compound; system; method; remark; result
reaction Ir(CH2CHCHCH2)(Cp)* + O* → Ir(CH2CHCHCH2)* + cyclo[CH(O)CHCHCHCH]* on Ir(211); -; harmonic transition-state theory on optB88-vdW//rev-vdW-DF2; "the same calculation in rev-vdW-DF2 missed its lab check on barriers; the barrier may be far too high, as the path may not begin at the reactant's lowest pose; DFT didn't follow the whole path"; "lg(k_f/s⁻¹) at 200 °C, site-normalised, unit coverages -25.3; lg(k_f/s⁻¹) at 300 °C, site-normalised, unit coverages -18.6; lg(k_f/s⁻¹) at 400 °C, site-normalised, unit coverages -14.0; log10 of the reverse rate constant in s⁻¹ at 300 °C, per site at unit coverages -26.4"
reaction Mo((CH3)3CN)2N* → Mo((CH3)3CN)2* + N* on Mo/N-terminated β-Mo2N(001); -; harmonic transition-state theory on r2SCAN+rVV10//rev-vdW-DF2; "the same calculation in rev-vdW-DF2 missed its lab check on barriers; the program warned about an electronic state"; "log10 k_fwd (s⁻¹) at 200 °C 5.1; log10 k_fwd (s⁻¹) at 300 °C 6.6; log10 k_fwd (s⁻¹) at 400 °C 7.7; log10 of the reverse rate constant in s⁻¹ at 300 °C, per site at unit coverages 1.2"
CCHCHCO(ads) → CCHCHC(ads) + O(ads) on Rh(111) at an O precoverage of 6.0 nm⁻²; simulation cell of 1.01 nm² in the surface plane; harmonic transition-state theory on RPBE//rev-vdW-DF2; the layer rearranges into a higher form than its reference, and a lower one may exist; "log10 k_fwd (s⁻¹) at 200 °C -14.5; log10 k_fwd (s⁻¹) at 300 °C -9.7; log10 k_fwd (s⁻¹) at 400 °C -6.4; log10 of the reverse rate constant in s⁻¹ at 300 °C, per site at unit coverages -0.5"
dissociation of CO₂* into CO* and O* on the Si-terminated (112) surface of tetragonal MoSi₂ precovered with 7.3 O atoms/nm²; simulation cell of 1.24 nm² in the surface plane; harmonic transition-state theory on optB88-vdW//rev-vdW-DF2; "the same calculation in rev-vdW-DF2 missed its lab check on clean surfaces' barriers; the surface itself rearranges; the layer rearranges into a lower form than its reference; the layer has a lower arrangement that the search missed; counts from the reactant's rearranged layer; the top may be too high, as its layer is in a higher form than the reactant's; may include a further rebuilding of the surface; only an estimate, as no saddle converged"; "log10 k_fwd (s⁻¹) at 200 °C 3.1; log10 k_fwd (s⁻¹) at 300 °C 4.9; log10 k_fwd (s⁻¹) at 400 °C 6.1; log10 of the reverse rate constant in s⁻¹ at 300 °C, per site at unit coverages -1.1"
reaction Ru(chd)(CO)3* + O* → Ru(cyclo[CH2CHCHCHCHCH])(CO)3* + OH* on Ru(0001); chd: 1,3-cyclohexadiene; harmonic transition-state theory on optB88-vdW//rev-vdW-DF2; the same calculation in rev-vdW-DF2 missed its lab check on barriers; "lg(k_f/s⁻¹) at 200 °C, site-normalised, unit coverages -4.3; lg(k_f/s⁻¹) at 300 °C, site-normalised, unit coverages -1.3; lg(k_f/s⁻¹) at 400 °C, site-normalised, unit coverages 0.8; log10 of the reverse rate constant in s⁻¹ at 300 °C, per site at unit coverages 0.0"
step in which adsorbed CH₃C(O)₂CHC(CH₂)O and adsorbed O react to give adsorbed CH₃C(O)₂CHC(CH)O and adsorbed OH on Mo(110); -; harmonic transition-state theory on RPBE//rev-vdW-DF2; -; "lg(k_f/s⁻¹) at 200 °C, site-normalised, unit coverages -3.1; lg(k_f/s⁻¹) at 300 °C, site-normalised, unit coverages -0.3; lg(k_f/s⁻¹) at 400 °C, site-normalised, unit coverages 1.7; log10 of the reverse rate constant in s⁻¹ at 300 °C, per site at unit coverages 6.7"
the reaction C2H5* → CH3* + CH2* on Si-terminated PtSi(011) (axes b < a < c); -; harmonic transition-state theory on r2SCAN+rVV10//rev-vdW-DF2; the same calculation in rev-vdW-DF2 missed its lab check on barriers; "log10 k_fwd (s⁻¹) at 200 °C -14.6; log10 k_fwd (s⁻¹) at 300 °C -9.9; log10 k_fwd (s⁻¹) at 400 °C -6.5; log10 of the reverse rate constant in s⁻¹ at 300 °C, per site at unit coverages -8.5"
SiCl₄* → SiCl₃* + Cl* on the Si/Ti-terminated C54-TiSi₂(131) surface (lattice parameters a < b < c); -; harmonic transition-state theory on rev-vdW-DF2; this method missed its lab check on barriers; "log10 k_fwd (s⁻¹) at 200 °C 12.2; log10 k_fwd (s⁻¹) at 300 °C 12.4; log10 k_fwd (s⁻¹) at 400 °C 12.5; log10 of the reverse rate constant in s⁻¹ at 300 °C, per site at unit coverages -10.3; reactive sticking coefficient at 300 °C (log10) 0.0"